Simulation summary

hexagonal UO3 (uranium trioxide) (space group P6/mmm, no. 191) / r2SCAN meta-GGA / onset of the high-absorption region (α ≥ 10/μm): 1.920 eV / reflectivity at 589 nm: 35.67 % / optical constant n at 589 nm: 3.784 / extinction coefficient k at 589 nm: 0.802 / optical constant n at 193 nm: 2.166 / extinction coefficient k at 193 nm: 1.760
orthorhombic Ba2IrCuAl4 (space group Amm2, no. 38) / PET-OMat-S (machine-learned potential) / formation energy: -0.42 eV atom⁻¹